{"compound": "rutile vanadium dioxide", "method": "GGA-PBE", "E_f [eV per atom]": -2.3, "expt.": "formation enthalpy = -713 kJ/mol (tetragonal)"}
{"compound": "PbSnO2", "space_group": "I-4m2", "system": "neutral O vacancy defect (site 3 of 4), 32 atoms per supercell", "method": "rVV10", "average nearest-neighbor outward relaxation at the defect site [Å]": 0.154, "largest atomic shift in the host crystal [Å]": 0.310}